First-principles data

We ran LDA (VWN) on GaAlPAs (space group P3m1, no. 156) (+3% biaxial strain in the (0001) plane) and found that its electron effective mass is 0.07 m₀.

When Ca3Cu3As2Sb (space group P-62m, no. 189) is calculated with GGA-PBEsol (remark: without LO-TO splitting), the highest phonon wavenumber at q = 0 (without LO–TO splitting) is 275 cm⁻¹.